Calculated properties

electron-induced heterolytic dissociation Si(SiH3)F2 → SiF2⁻ + SiH3⁺ in the gas phase by r²SCAN-D4//ωB97X-D3(BJ) (remark: not checked against measurements) → thermodynamic threshold energy at 0 K 9.22 eV
gas-phase dissociative electron attachment e⁻ + InCl3(PMe3) → InCl2(PMe3) + Cl⁻ by r²SCAN-D4//ωB97X-D3(BJ) (remark: not checked against measurements) → thermodynamic threshold energy at 0 K 0.40 eV
the gas-phase dissociative electron attachment e⁻ + MoOF2 → MoOF⁻ + F by r²SCAN-D4//ωB97X-D3(BJ) (remark: not checked against measurements) → thermodynamic threshold energy at 0 K 4.52 eV
reaction GeHI(g) + e⁻ → GeI(g) + H⁻(g) by ωB97M-V//ωB97X-D3(BJ) (remark: not checked against measurements) → thermodynamic threshold energy at 0 K 1.97 eV
the gas-phase dissociative electron attachment e⁻ + APTES → CH3CH2OSi(O)(OCH2CH3)CH2CH2CH2NH2 + C2H5⁻, parent molecule: (3-aminopropyl)triethoxysilane by ωB97M-V//ωB97X-D3(BJ) (remark: not checked against measurements) → thermodynamic threshold energy at 0 K 4.10 eV
Si(NCO)⁻ formation through loss of neutral NCO in DEA to gaseous Si(NCO)2 by PBE0-D3(BJ)//ωB97X-D3(BJ) (remark: not checked against measurements) → thermodynamic threshold energy at 0 K 3.32 eV
gas-phase dissociative ionization e⁻ + SnMe2F → SnMe2 + F⁺ + 2 e⁻ by r²SCAN-D4//ωB97X-D3(BJ) (remark: not checked against measurements) → thermodynamic threshold energy at 0 K 21.74 eV
ZrF3⁺ formation from gas-phase ZrHF3 (e⁻ + ZrHF3 → ZrF3⁺ + H + 2e⁻) by CCSD(T)//ωB97X-D3(BJ) (remark: not checked against measurements) → thermodynamic threshold energy at 0 K 11.09 eV
the gas-phase dissociative ionization e⁻ + ZrCl3(NHtBu) → ZrCl2(NHtBu) + Cl⁺ + 2 e⁻ by B2GP-PLYP-D3(BJ)//ωB97X-D3(BJ) (remark: not checked against measurements) → thermodynamic threshold energy at 0 K 17.97 eV
gas-phase dissociative electron attachment e⁻ + Si(NH2)(NMe2)3 → Si(NMe2)3⁻ + NH2 by B2GP-PLYP-D3(BJ)//ωB97X-D3(BJ) (remark: not checked against measurements) → thermodynamic threshold energy at 0 K 3.75 eV
Zr⁺ production in the gas phase through e⁻ + ZrH → Zr⁺ + H + 2e⁻ by ωB97M-V//ωB97X-D3(BJ) (remark: not checked against measurements; a ground state's spin is unsure; an atom's spin-orbit lowering may be too small) → thermodynamic threshold energy at 0 K 9.06 eV
the gas-phase dissociative ionization e⁻ + Sn(vinyl) → Sn + C2H3⁺ + 2 e⁻ by CCSD(T)//ωB97X-D3(BJ) (remark: not checked against measurements; an atom's spin-orbit lowering may be too small) → thermodynamic threshold energy at 0 K 11.25 eV
electron-induced cleavage of a free SnCl(NH2) molecule into neutral SnCl, the NH2⁺ fragment ion and 2 outgoing electrons by PBE0-D3(BJ)//ωB97X-D3(BJ) (remark: not checked against measurements) → thermodynamic threshold energy at 0 K 14.26 eV
electron-induced heterolytic dissociation Rh(CO)(NH3) → Rh(CO)⁻ + NH3⁺ in the gas phase by PBE0-D3(BJ)//ωB97X-D3(BJ) (remark: not checked against measurements) → thermodynamic threshold energy at 0 K 10.18 eV
the gas-phase dissociative electron attachment e⁻ + GaS → Ga + S⁻ by r²SCAN-D4//ωB97X-D3(BJ) (remark: not checked against measurements) → thermodynamic threshold energy at 0 K 1.64 eV
gas-phase dissociative ionization e⁻ + EtPO3H2 → CH3CHP(O)(OH)2 + H⁺ + 2 e⁻, parent molecule: ethylphosphonic acid by ωB97M-V//ωB97X-D3(BJ) (remark: not checked against measurements) → thermodynamic threshold energy at 0 K 17.65 eV
gas-phase ion-pair dissociation e⁻ + GeBr2I2 → GeBr2I⁺ + I⁻ + e⁻ by r²SCAN-D4//ωB97X-D3(BJ) (remark: not checked against measurements) → thermodynamic threshold energy at 0 K 7.26 eV
gas-phase dissociative ionization e⁻ + C5Me5 → C9H12⁺ (SMILES CC1=C(C)C(C)=C(C)[C]1) + CH3 + 2 e⁻, parent molecule: pentamethylcyclopentadienyl radical by r²SCAN-D4//ωB97X-D3(BJ) (remark: not checked against measurements; a ground state's spin is unsure) → thermodynamic threshold energy at 0 K 11.13 eV
MnO2Cl⁺ formation from gas-phase MnO3Cl (e⁻ + MnO3Cl → MnO2Cl⁺ + O + 2e⁻) by CCSD(T)//ωB97X-D3(BJ) (remark: not checked against measurements; some of this molecule's thresholds have a large triples correction) → thermodynamic threshold energy at 0 K 15.06 eV
gas-phase dissociative electron attachment e⁻ + SiF(NHMe) → SiF⁻ + NHMe by ωB97M-V//ωB97X-D3(BJ) (remark: not checked against measurements) → thermodynamic threshold energy at 0 K 3.70 eV
Sn⁺ production in the gas phase through e⁻ + SnCl → Sn⁺ + Cl + 2e⁻ by PBE0-D3(BJ)//ωB97X-D3(BJ) (remark: not checked against measurements) → thermodynamic threshold energy at 0 K 11.04 eV
the gas-phase dissociative electron attachment e⁻ + GeH2Et → GeHEt⁻ + H by PBE0-D3(BJ)//ωB97X-D3(BJ) (remark: not checked against measurements) → thermodynamic threshold energy at 0 K 1.51 eV
reaction TiHF3(g) + e⁻ → TiHF2(g) + F⁻(g) by B2GP-PLYP-D3(BJ)//ωB97X-D3(BJ) (remark: not checked against measurements) → thermodynamic threshold energy at 0 K 2.58 eV
gas-phase ion-pair dissociation e⁻ + TeCl2 → TeCl⁺ + Cl⁻ + e⁻ by PBE0-D3(BJ)//ωB97X-D3(BJ) (remark: not checked against measurements) → thermodynamic threshold energy at 0 K 7.87 eV